r2SCAN gives Sr4Pd9Ag4H2 [R-3m] a density of 8.07 g/cm³, a cohesive energy E_c of 3.61 eV/atom and a DOS at the Fermi level of 0.25 per eV per atom.
r2SCAN gives Ni3Sb3Te [P3m1, trigonal] a density of 8.04 g/cm³, a decomposition energy (negative if stable) of 29 meV atom⁻¹, a cohesive energy E_c of 3.63 eV/atom and a DOS at the Fermi level of 0.40 per eV per atom.
PBE gives IrW [P4/mmm, tetragonal] a density of 20.61 g/cm³, a cohesive energy E_c of 8.16 eV/atom and a DOS at the Fermi level of 0.44 per eV per atom.
r2SCAN+rVV10 gives Ce2N2Te [I4/mmm, tetragonal] a density of 7.19 g/cm³, a decomposition energy (negative if stable) of -170 meV atom⁻¹ and a cohesive energy E_c of 5.98 eV/atom.
As measured, Li2SO4 (α) has a density of 2.21 g/cm³ (given as specific gravity). r2SCAN predicts that Li2SO4 [I-42m, tetragonal] has a density of 2.28 g/cm³, a decomposition energy (negative if stable) of 8 meV atom⁻¹ and a cohesive energy E_c of 4.53 eV/atom.
r2SCAN predicts that VZrAs [I4/mmm, tetragonal] has a density of 7.14 g/cm³, a decomposition energy (negative if stable) of -78 meV atom⁻¹, a cohesive energy E_c of 5.39 eV/atom and a DOS at the Fermi level of 0.52 per eV per atom.
As measured, TlF (Pbcm) has a density of 8.23 g/cm³ (277 K) and a cohesive energy of 582 kJ/mol (heats of formation). r2SCAN+rVV10 predicts that TlF [Pbcm] has a density of 9.07 g/cm³, a decomposition energy (negative if stable) of -239 meV atom⁻¹ and a cohesive energy E_c of 3.51 eV/atom.
r2SCAN+rVV10 predicts that PtSbS [P213, cubic] has a density of 9.64 g/cm³, a decomposition energy (negative if stable) of 21 meV atom⁻¹, a cohesive energy E_c of 4.46 eV/atom and a DOS at the Fermi level of 0.41 per eV per atom.
r2SCAN predicts that K2VO6P [P21/m, monoclinic] has a density of 2.86 g/cm³, a decomposition energy (negative if stable) of 11 meV atom⁻¹ and a cohesive energy E_c of 5.18 eV/atom.
r2SCAN+rVV10 predicts that Sr2SiSe4 [P21/m, monoclinic] has a density of 4.48 g/cm³, a decomposition energy (negative if stable) of -35 meV atom⁻¹ and a cohesive energy E_c of 4.40 eV/atom.
r2SCAN+rVV10 predicts that BeCuTlSe2 [I-4m2, tetragonal] has a density of 7.11 g/cm³, a decomposition energy (negative if stable) of 103 meV atom⁻¹ and a cohesive energy E_c of 3.62 eV/atom.
r2SCAN+rVV10 gives Au3In2Bi [Cmcm] a density of 13.04 g/cm³, a cohesive energy E_c of 3.37 eV/atom and a DOS at the Fermi level of 0.378 per eV per atom.
r2SCAN predicts that K4NaAlO4 [Pban] has a density of 2.60 g/cm³, a decomposition energy (negative if stable) of 7 meV atom⁻¹ and a cohesive energy E_c of 3.84 eV/atom.
r2SCAN+rVV10 gives Pt2HfY [Pmmn, orthorhombic] a density of 13.58 g/cm³, a decomposition energy (negative if stable) of 48 meV atom⁻¹, a cohesive energy E_c of 7.04 eV/atom and a DOS at the Fermi level of 0.61 per eV per atom.
r2SCAN+rVV10 predicts that 3R-Ta2CS2 [R-3m, rhombohedral] has a density of 9.19 g/cm³, a cohesive energy E_c of 7.15 eV/atom and a DOS at the Fermi level of 0.13 per eV per atom.
r2SCAN+rVV10 gives Eu2PBr [R-3m, rhombohedral] a density of 6.08 g/cm³, a decomposition energy (negative if stable) of -50 meV atom⁻¹, a cohesive energy E_c of 4.28 eV/atom and a DOS at the Fermi level of 0.40 per eV per atom.
Experimentally, Al3Zr (tetragonal, I4/mmm) has a density of 4.1 g/cm³. r2SCAN predicts that cubic Al3Zr has a density of 4.20 g/cm³, a decomposition energy (negative if stable) of 23 meV atom⁻¹, a cohesive energy E_c of 4.62 eV/atom and a DOS at the Fermi level of 0.41 per eV per atom.
r2SCAN+rVV10 gives Pt2CaGe2 [I4/mmm, tetragonal] (non-spin-polarized) a density of 10.21 g/cm³, a cohesive energy E_c of 5.28 eV/atom and a DOS at the Fermi level of 0.47 per eV per atom.
r2SCAN predicts that GaPt [P63/mmc, hexagonal] has a density of 13.04 g/cm³, a decomposition energy (negative if stable) of -72 meV atom⁻¹, a cohesive energy E_c of 4.97 eV/atom and a DOS at the Fermi level of 0.23 per eV per atom.
r2SCAN predicts that Li2PdH2 [I4/mmm] has a density of 4.14 g/cm³, a decomposition energy (negative if stable) of -27 meV atom⁻¹, a cohesive energy E_c of 2.85 eV/atom and a DOS at the Fermi level of 0.07 per eV per atom.
r2SCAN+rVV10 gives Y2GeBr2 [R-3m, rhombohedral] a density of 4.74 g/cm³, a decomposition energy (negative if stable) of -77 meV atom⁻¹ and a cohesive energy E_c of 4.84 eV/atom.
PBE predicts that Al3AuLa [I4mm, tetragonal] has a density of 6.57 g/cm³, a decomposition energy (negative if stable) of -66 meV atom⁻¹, a cohesive energy E_c of 4.18 eV/atom and a DOS at the Fermi level of 0.26 per eV per atom.
r2SCAN predicts that Be2ZnO3 [Cmc21, orthorhombic] has a density of 4.40 g/cm³, a decomposition energy (negative if stable) of 61 meV atom⁻¹ and a cohesive energy E_c of 5.40 eV/atom.
r2SCAN gives ZrPd2P2 [P-3m1] a density of 7.34 g/cm³, a decomposition energy (negative if stable) of 25 meV atom⁻¹, a cohesive energy E_c of 5.03 eV/atom and a DOS at the Fermi level of 0.66 per eV per atom.
r2SCAN predicts that CsIr2B2 [I4/mmm] has a density of 8.65 g/cm³, a decomposition energy (negative if stable) of -93 meV atom⁻¹, a cohesive energy E_c of 5.76 eV/atom and a DOS at the Fermi level of 0.26 per eV per atom.
r2SCAN gives Y3O4I [Cmcm, orthorhombic] a density of 5.32 g/cm³, a decomposition energy (negative if stable) of 21 meV atom⁻¹ and a cohesive energy E_c of 6.65 eV/atom.
r2SCAN+rVV10 gives PbPt2Yb [Pmma, orthorhombic] a density of 14.95 g/cm³, a decomposition energy (negative if stable) of 70 meV atom⁻¹, a cohesive energy E_c of 5.17 eV/atom and a DOS at the Fermi level of 1.31 per eV per atom.
Experiment gives Mg3P2O8 (P21/c) a density of 2.74 g/cm³ (monoclinic). r2SCAN gives farringtonite Mg3P2O8 a density of 2.77 g/cm³, a decomposition energy (negative if stable) of -53 meV atom⁻¹ and a cohesive energy E_c of 5.51 eV/atom.
Experimentally, InOCl (Pmmn) has a density of 4.64 g/cm³. r2SCAN+rVV10 predicts that InOCl [Pmmn] has a density of 4.75 g/cm³, a decomposition energy (negative if stable) of -5 meV atom⁻¹ and a cohesive energy E_c of 3.98 eV/atom.
r2SCAN gives Ir2LaP2 [P4/nmm, tetragonal] a density of 11.44 g/cm³, a decomposition energy (negative if stable) of 18 meV atom⁻¹, a cohesive energy E_c of 6.12 eV/atom and a DOS at the Fermi level of 0.36 per eV per atom.
r2SCAN gives IrZrSb [F-43m, cubic] (non-spin-polarized) a density of 10.61 g/cm³ and a cohesive energy E_c of 6.23 eV/atom.
r2SCAN gives ZrCoNiSi2 [P4/nmm] a density of 6.56 g/cm³, a decomposition energy (negative if stable) of 0 meV atom⁻¹, a cohesive energy E_c of 5.68 eV/atom and a DOS at the Fermi level of 0.50 per eV per atom.